* monoclinic WSeS (C2/m): PET-OMat-S+D3(BJ) (machine-learned potential) mixing enthalpy with respect to P63/mmc WSe2 and P63/mmc WS2 -2.696 meV/atom